Simulation summary

1. interstitial H near the interface of HfO2 on In-terminated InP(001), 1.3 Å into the InP from interface 2, the lower cation-terminated (001) face of InP against HfO2, bonded to 1 O at charge +1, bonded to 1 Hf + 1 In at charge -1: hybrid DFT (HSE06) (remark: one site in one model; shallow levels aren't counted; its depth differs with its charge) equilibrium defect charge state across the full band gap of InP 1 e